First-principles data

Task: estimate the hybrid DFT (HSE06) result for In2NaRbBr4 [P2/m, No. 10] (remark: doubtful).
Answer: hole mass (harmonic mean over directions) 1.415 m_e

Task: estimate the DFT (r2SCAN) result for HgCd4S5 [R3m, No. 160].
Answer: hole mass (harmonic mean over directions) 0.316 m_e

Q: What does DFT (r2SCAN) give for MoNb2O8 [P1, No. 1]?
A: The hole mass (harmonic mean over directions) is 2.026 m_e.

Q: What does TM give for CsTl2I3 [P-3m1]?
A: The hole mass (harmonic mean over directions) is 1.161 m_e.

Task: estimate the DFT (r2SCAN) result for Cs2NbO3F [I4mm].
Answer: hole mass (harmonic mean over directions) 1.689 m_e

Task: estimate the DFT (r2SCAN) result for AlGa3In4As8 [P-4m2, No. 115].
Answer: hole mass (harmonic mean over directions) 0.089 m_e

Task: estimate the DFT (LDA) result for CsBrCl2 [R-3m].
Answer: hole mass (harmonic mean over directions) 1.546 m_e, shear modulus (Hill average) 10.28 GPa, Young's modulus (Hill average) 26.72 GPa, elastic constant C11 40.27 GPa and elastic constant C12 16.83 GPa

Q: What does DFT (PBEsol) give for Mg2ZnSn3O6 [Fmm2] (remark: doubtful)?
A: The hole mass (harmonic mean over directions) is 0.798 m_e.

Task: estimate the HLE16 result for TaLi3SSe3 [R3m, No. 160] (remark: doubtful).
Answer: hole mass (harmonic mean over directions) 2.630 m_e

Q: What does hybrid DFT (HSE06) give for SrZrO2Te [P4mm] (remark: doubtful)?
A: The hole mass (harmonic mean over directions) is 0.744 m_e.

Q: What does optPBE-vdW give for Al3GaAs3Sb [R3m, No. 160]?
A: The hole mass (harmonic mean over directions) is 0.143 m_e and the highest zone-centre vibration of the computed cell is 360.4 cm⁻¹.

Task: estimate the DFT (r2SCAN) result for ScSr2SbO6 [Fm-3m, No. 225] (remark: doubtful).
Answer: hole mass (harmonic mean over directions) 1.173 m_e

Task: estimate the WC result for Zn4S2SeTe [Amm2, No. 38].
Answer: hole mass (harmonic mean over directions) 0.256 m_e

Q: What does r2SCAN+D3(BJ) give for CaSbO2Cl [P21/m, No. 11]?
A: The hole mass (harmonic mean over directions) is 1.192 m_e.

Q: What does WC give for GaLuO3 [R-3c, No. 167]?
A: The hole mass (harmonic mean over directions) is 0.939 m_e.

Task: estimate the MVS result for ZnPtTaLi [F-43m, No. 216].
Answer: hole mass (harmonic mean over directions) 0.382 m_e

Q: What does MS-B86bl give for AlSiO3 [P-31m, No. 162]?
A: The hole mass (harmonic mean over directions) is 0.844 m_e.

Q: What does r2SCAN+SOC give for PbCd3STe3 [P3m1, No. 156]?
A: The hole mass (harmonic mean over directions) is 0.330 m_e.

Task: estimate the rev-vdW-DF2 result for AsP5 [Cm, No. 8] (remark: doubtful: the gap is so narrow that the bands may be inverted).
Answer: hole mass (harmonic mean over directions) 0.423 m_e

Q: What does DFT (LDA) give for SnSiO4 [P2/c] (remark: doubtful)?
A: The hole mass (harmonic mean over directions) is 2.000 m_e.

Task: estimate the WC result for Hf2SnSiO8 [I-4m2] (remark: doubtful).
Answer: hole mass (harmonic mean over directions) 3.562 m_e

Q: What does DFT (r2SCAN) give for Ag2KPTe4 [I-42m, No. 121] (remark: doubtful: the gap is so narrow that the bands may be inverted)?
A: The hole mass (harmonic mean over directions) is 0.476 m_e.

Q: What does r2SCAN+SOC give for In5P4As [I-4m2]?
A: The hole mass (harmonic mean over directions) is 0.151 m_e.

Task: estimate the DFT (r2SCAN) result for Pb5S4Se [R3m].
Answer: hole mass (harmonic mean over directions) 0.956 m_e